DFT results

Compound & System & Method & Remark & Result \\
\hline
Co_5 on O-terminated TiN(111) (O filling the next N layer's sites, H on 1/3 of the O) & lowest-energy 3D or upright configuration & r2SCAN+rVV10 & an idealized termination & minimum Co–Co distance within the cluster 2.19 Å; distance to the nearest surface O atom 1.87 Å; net Bader charge of the cluster 0.84 e; net spin magnetization of the cluster by Hirshfeld partitioning 10.0 Bohr magnetons; cluster–support adhesion energy, E$_{adh}$ (gas-phase cluster fixed in the adsorbed geometry as reference, positive for binding) 4.04 eV \\
a 2-atom Co cluster on α-cristobalite SiO2(101) with 4.9 NH2 per nm² & lowest flat-lying form & r2SCAN+rVV10 & may include a change of the surface itself; the surface is metastable, as it has a lower form & minimum Co–Co distance within the cluster 2.24 Å; distance to the nearest surface N atom 2.09 Å; net Bader charge of the cluster 0.01 e; net spin magnetization of the cluster by Hirshfeld partitioning 4.0 Bohr magnetons; cluster–support adhesion energy, E$_{adh}$ (gas-phase cluster fixed in the adsorbed geometry as reference, positive for binding) 1.78 eV \\